{"formula": "CaAs", "sg": "P-62m", "xc": "AFQMC on cohesion (against r2SCAN+rVV10)", "auxiliary-field quantum Monte Carlo correction to the cohesive energy [eV atom⁻¹]": -0.34}
{"formula": "LiMg7Fe6Te14", "sg": "P-3", "xc": "r2SCAN", "formation energy from the elements [eV atom⁻¹]": -0.5}